Q: What does PBEsol give for Cu2Ca in No. 74 (at the lattice parameters of CaAu2)?
A: The D(E) averaged from about 0.2 eV below to about 0.2 eV above EF is 0.410 states/eV per atom.